Compound, Space group, Case, experiment, Theory, Remark, Result
Ge1 Te2, P2₁/c, -, "Ge1 Te2 (phase not stated): optical gap 0.81 eV (film, annealed at 160 °C, partly crystallised, Tauc plot)", vdW-DF3-opt1, -, calculated band gap 0.00 eV
VTaCSe2, P3m1, +1.5% biaxial strain in the (11-20) plane, -, HSE06+D3(BJ), -, lowest optical phonon at the zone centre (negative if imaginary) 113.1 cm⁻¹
Nb1 Sn1 Zn6, P4/mmm, -, -, rMS-RPBEl, doubtful: it includes the strain energy of another functional's geometry, formation energy 0.03 eV/atom
As3 Ga1 In4 Sb2, R3m, -, -, PET-OMat-S (machine-learned potential), -, bulk modulus 44 GPa